AM05 predicts that a neutral In vacancy in Sr2In (I4/mmm) (27-atom cell) has a density of electronic states g(E) within roughly 0.4 eV on either side of the Fermi level of 0.799 states/eV per atom.

WC gives Co3Ag4Cu5 (P3m1) a density of electronic states g(E) within roughly 0.4 eV on either side of the Fermi level of 0.590 states/eV per atom, a spin polarization around the Fermi energy of -46.79 % and a max. atomic spin moment ms of 1.726 Bohr magnetons.

HSE06 gives an Ag_{Fe} center in B2 FeSi (6.25% Ag doping) (remark: doubtful) a density of electronic states g(E) within roughly 0.4 eV on either side of the Fermi level of 0.181 states/eV per atom.

HSE06 predicts that a neutral Va_{Hf} center in HfMoN (P3m1) (27-atom supercell) has a density of electronic states g(E) within roughly 0.4 eV on either side of the Fermi level of 0.323 states/eV per atom.

HSE06 gives a neutral Va_{Ge} center (site 3 of 3) in Si2CGe (Pmm2) (48-atom supercell) a density of electronic states g(E) within roughly 0.4 eV on either side of the Fermi level of 0.087 states/eV per atom.

PBEsol predicts that a neutral Ni_{Sb} center (4-fold site) in Ca2MgNi4Sb3 (P-4m2) (30-atom supercell) has a density of electronic states g(E) within roughly 0.4 eV on either side of the Fermi level of 0.664 states/eV per atom.

SCAN+rVV10 gives TiAl7 (C2/m) a density of electronic states g(E) within roughly 0.4 eV on either side of the Fermi level of 0.468 states/eV per atom.

r2SCAN+SOC predicts that a neutral Ag_{Sb} center (site 3 of 3) in Sr2PdAg3Sb4 (P-4m2) (40-atom supercell) has a density of electronic states g(E) within roughly 0.4 eV on either side of the Fermi level of 0.346 states/eV per atom.

r2SCAN+D3(BJ) predicts that a neutral Va_{Te} center in Hf3TiSe6Te2 (P2/m) (24-atom supercell) has a density of electronic states g(E) within roughly 0.4 eV on either side of the Fermi level of 0.357 states/eV per atom.

r2SCAN+rVV10+SOC predicts that Zn substituting for Si in ZrNi2Si2 (I4/mmm) (1 in 10) has a density of electronic states g(E) within roughly 0.4 eV on either side of the Fermi level of 0.614 states/eV per atom.

HSE06 predicts that Mg3CuO4 (Pm-3m) has a density of electronic states g(E) within roughly 0.4 eV on either side of the Fermi level of 0.095 states/eV per atom.

r²SCAN gives a Sn_{W} center in WAs2 (C2/m) (8.33% Sn doping) a density of electronic states g(E) within roughly 0.4 eV on either side of the Fermi level of 0.393 states/eV per atom.

HSE06 predicts that a Zr_{Hf} center in Ca3Hf2TaN6 (C2/m) (site fraction 1/6) has a density of electronic states g(E) within roughly 0.4 eV on either side of the Fermi level of 0.136 states/eV per atom.

r2SCAN+SOC gives Au substituting for Pt in Hf5Co2Pt (Fmmm) (1 in 4) a density of electronic states g(E) within roughly 0.4 eV on either side of the Fermi level of 0.978 states/eV per atom.

revTPSS gives a Ru_{Sn} center (10-fold site) in Pt2Sn3 (P63/mmc) (16.7% Ru doping) a density of electronic states g(E) within roughly 0.4 eV on either side of the Fermi level of 0.618 states/eV per atom.

LDA predicts that NbAl17 (R3m) has a density of electronic states g(E) within roughly 0.4 eV on either side of the Fermi level of 0.435 states/eV per atom.

r2SCAN-L gives BaPt2Zn4 (P42/mnm) a density of electronic states g(E) within roughly 0.4 eV on either side of the Fermi level of 0.295 states/eV per atom.

vdW-DF2 predicts that a neutral Mn_{Zn} center in MnAgZn (P4/nmm) (24-atom supercell) (remark: doubtful) has a density of electronic states g(E) within roughly 0.4 eV on either side of the Fermi level of 0.680 states/eV per atom, a spin polarization around the Fermi energy of 1.11 %, a net spin magnetic moment per cell of 3.197 Bohr magnetons and a max. atomic spin moment ms of 3.084 Bohr magnetons.

HSEsol predicts that Ti substituting for Zr (site 3 of 5) in Zr12PdIn3 (P4/mmm) (8.33% Ti) has a density of electronic states g(E) within roughly 0.4 eV on either side of the Fermi level of 0.826 states/eV per atom.

HSE06 gives a Pt_{Au} center in L12 Au3Cu (site fraction 1/24) a density of electronic states g(E) within roughly 0.4 eV on either side of the Fermi level of 0.216 states/eV per atom.

HSE12s gives a neutral Mn-on-Si antisite in CeMnSi (P4/nmm) (24-atom cell) a density of electronic states g(E) within roughly 0.4 eV on either side of the Fermi level of 0.655 states/eV per atom.

PBEsol gives a neutral Va_{W} center in WRh5 (P-62m) (36-atom supercell) a density of electronic states g(E) within roughly 0.4 eV on either side of the Fermi level of 1.123 states/eV per atom.

optB88-vdW gives CaZn2Al2 (I4/mmm) a density of electronic states g(E) within roughly 0.4 eV on either side of the Fermi level of 0.350 states/eV per atom.

HSEsol predicts that a F_{S} center (6-fold site) in Nb3S4 (P63/m) (site fraction 1/16) has a density of electronic states g(E) within roughly 0.4 eV on either side of the Fermi level of 0.287 states/eV per atom.